Calculated properties

ordered PbS₀.₇₅Se₀.₂₅ (P2/m) was studied in r²SCAN+rVV10, where its lattice constant a equals 8.476 Å, its lattice constant b equals 5.993 Å and its lattice constant c equals 9.476 Å.
Within PBEsol, AgGaSTe (I2₁2₁2₁) is found to have a volume of 25 Å³ per atom.
Al₂SiTe (I-42d) was studied in r²SCAN, where its hole mass (harmonic mean over directions) equals 0.271 m_e, its shear modulus (Hill average) equals 33.27 GPa, its Young's modulus (Hill average) equals 83.94 GPa, its elastic constant C11 equals 88.73 GPa, its elastic constant C12 equals 43.18 GPa and its elastic constant C13 equals 42.73 GPa.
The (010) surface of Sn5Se4 (P21/c) (11.4 Å film) was studied in LDA, where its ionization potential equals 4.4 eV.
Within PBEsol+DMFT, Cu at the Ti position (Cu_Ti) in karrooite (magnesium dititanate) (8.33% Cu) is found to have a largest lasting moment of a d shell in the paramagnet of 0.483 μB and a largest instantaneous moment of a d shell of 1.005 μB.
Within r²SCAN+SOC, ordered YPt₂In₀.₅Al₀.₅ (P-3m1) (remark: doubtful: it includes the strain energy of another functional's geometry) is found to have an energy of formation of -1.1 eV per atom.
A neutral Ni-on-Mn antisite defect (Ni_Mn) in MnNi₃ (I4/mmm) (32-atom cell, Mn-rich) was studied in PET-OMat-S (machine-learned potential) (remark: not the ground state), where its defect formation energy equals 0.4 eV.
A neutral La-on-Sr antisite defect (La_Sr) in SrLaTi₂O₆ (I-42m) (40-atom cell, from the pure elements) was studied in MACE-MPA-0 (machine-learned potential), where its defect formation energy equals -0.3 eV.